Computed values

formula & symmetry & functional & remark & result & experimental value \\
\hline
tetragonal Np2YCN2 & P4/nmm, no. 129 & r2SCAN meta-GGA & the magnetic order is undecided & magnetic moment 0.00 μB/atom & - \\
orthorhombic InAgTe2 & Pna21, no. 33 & r2SCAN+rVV10 & - & ΔHf -0.32 eV atom⁻¹ & InAgTe2 (I-42d): formation enthalpy -123 kJ/mol \\